Computed values

DFT-PBEsol run on triclinic OsRu2P12 (P1) finished: V/N = 15.4 A^3/atom